Calculated properties

We ran r²SCAN on NpO6Y2 (space group No. 136) and found that its site moments (Np) is 1.03 μB.
We ran r²SCAN on La3N4Ti (space group No. 31) and found that its site moments (Ti) is 0.03 μB.
When melilite-type CoK2O7V2 is calculated with r2SCAN+U, the site moments (Co) is 2.50 μB.
We ran r²SCAN on CoNi4Ta (space group No. 191) and found that its site moments (Ta) is -0.16 μB, its site moments (Co) is 1.21 μB and its site moments (Ni) is 0.13 μB.
When CaY2RhO6 (space group P21/c) is calculated with r²SCAN, the site moments (Rh) is 0.54 μB.
We ran r²SCAN on Co8CuY3 (space group No. 160) and found that its site moments (Cu) is -0.04 μB.
We ran r²SCAN on SrSc5In3 (space group P63/mcm) and found that its site moments (In) is -0.04 μB.
We ran r2SCAN+U+rVV10 on F2IMn (space group No. 12) and found that its site moments (Mn) is 4.27 μB and its site moments (F) is 0.08 μB.
We ran r²SCAN on AlAuNiZr (space group No. 186) and found that its site moments (Ni) is 0.14 μB.
We ran r²SCAN on CrNi2Pd6 (space group No. 69) and found that its site moments (Cr) is 3.05 μB and its site moments (Ni) is -0.96 μB.
We ran r2SCAN+U on BaMoO6V (space group No. 5) and found that its site moments (V) is 0.77 μB and its site moments (Mo) is 0.07 μB.
We ran r²SCAN on CoNiPdPt (space group No. 119) and found that its site moments (Co) is 2.25 μB, its site moments (Ni) is 0.96 μB, its site moments (Pd) is 0.36 μB and its site moments (Pt) is 0.46 μB.